Simulation summary

tetragonal RuSb2O6 (P4_2/mnm, #136) by r²SCAN -> bulk modulus under hydrostatic loading 191 GPa
K3SbO4 (P2/c) by r²SCAN -> G 21.4 GPa, E 57.0 GPa, Poisson ratio 0.33, crystallographic density Dx 3.88 g/cm³, bulk modulus under hydrostatic loading 55.2 GPa, elastic anisotropy (universal index) 9.8
rhombohedral Tl4CeY3S8 (R-3m, #166) by r2SCAN+rVV10 -> E_hull 5 meV per atom, cohesion energy 4.93 eV per atom, crystallographic density Dx 5.83 g/cm³, formation enthalpy with spin-orbit coupling -1.677 eV per atom
trigonal Au7Zn2Al (P3m1, #156) by r²SCAN -> unscreened Drude plasma energy 7.54 eV, minimum unscreened ħω_p over polarizations 6.80 eV, −Re(ε)/Im(ε) at a wavelength of 633 nm 3.4, solar-weighted absorptance of an optically thick sample 15 %, visible light transmittance of a 10 nm film 40 %, hyperbolic bandwidth 0.00 eV